Simulation summary

With r²SCAN+rVV10, we obtain for Rh6 adsorbed on NH2-terminated α-cristobalite SiO2(101) with 4.9 groups per nm² (putative global minimum, unreacted with the surface) (remark: this method missed its lab check; may include a change of the surface itself; rests on an intact structure that is metastable against reacting with the surface; the surface is metastable, as it has a lower form) an energy cost of dividing into two surface-bound clusters with 3 and 3 atoms of 3.37 eV.